Calculated properties

According to the single-layer tool (HSE06, on r²SCAN+D4's structure), orthorhombic SiAs2 [Pbam] has a free-standing single-layer band gap calculated with the HSE06 hybrid functional of 2.09 eV. At the r²SCAN level, HoCu2Ge2 [No. 139] shows a modulus of elasticity in shear of 61 GPa and a Young's modulus E of 156 GPa.